{"formula": "CoZnGe2", "sg": "P42/mnm", "xc": "r²SCAN", "Co d-band centre (occupied states only) [eV]": -2.66}
{"formula": "SrSe₇O₁₅", "sg": "Pm", "case": "compare: mixture", "xc": "LDA against the same mixture", "LDA energy relative to the mixture of competing phases [meV atom⁻¹]": 56}
{"formula": "PrRe₂B₆", "sg": "Immm", "xc": "PBE", "shear modulus [GPa]": 149, "Young's modulus E [GPa]": 374}
{"formula": "LiAuTe₄", "sg": "P2/c", "xc": "HSE06", "calculated smallest direct band-gap energy E_g,dir [eV]": 1.03}
{"formula": "InAl₄P₅", "sg": "R3m", "case": "gap: HSE06, wavelength: 589, thickness: 500", "xc": "r²SCAN", "calculated Kane energy E_P of the lowest direct interband transition [eV]": 0.12}
{"formula": "rhombohedral bismuth(III) telluride", "sg": "R3̄m", "xc": "r²SCAN+D4", "ρ_calc [g/cm³]": 7.50, "decomposition energy (negative if stable) [meV atom⁻¹]": -64, "lab value": "density 7.859 g/cm³ (hexagonal, 298 K)"}
{"formula": "Ga2O3", "sg": "Pbcn", "xc": "HSE06", "calculated smallest direct band-gap energy E_g,dir [eV]": 4.46, "lab value": "Ga2O3 (β, C2/m): smallest direct gap 4.9 eV (ARPES)"}
{"formula": "LiCaBi", "sg": "Pnma", "xc": "HSE06", "calculated energy band gap [eV]": 1.1}
{"formula": "RbClF₄", "sg": "I4/mcm", "xc": "r²SCAN+rVV10", "average volume per atom [Å³ per atom]": 18}
{"formula": "Sr₂Pb₂SmCu₃O₈", "sg": "P4/mmm", "xc": "r²SCAN", "average volume per atom [Å³ per atom]": 14}
{"formula": "InBF4", "sg": "Pnma", "xc": "HSE06", "calculated energy band gap [eV]": 5.4}
{"formula": "ZrCr2B6", "sg": "P6/mmm", "case": "no spin", "xc": "r²SCAN", "ρ_calc [g/cm³]": 5.76, "atomization energy per atom [eV atom⁻¹]": 5.99, "DOS at E_F [per eV per atom]": 0.69}
{"formula": "EuZnIn", "sg": "P6₃/mmc", "xc": "r²SCAN", "average volume per atom [Å³ per atom]": 25}
{"formula": "Sr₂Mn₅As₄F₂", "sg": "P4̄m2", "case": "transition: Curie", "xc": "r²SCAN fit to orders", "Weiss temperature θ from a fit to spin-configuration energies [K]": -2266}
{"formula": "MgMnTe₂", "sg": "P4/nmm", "xc": "r²SCAN", "net magnetization [Bohr magnetons per atom]": 0.0}
{"formula": "half-Heusler ZrRuTe", "xc": "r²SCAN", "shear modulus [GPa]": 67, "Young's modulus E [GPa]": 175}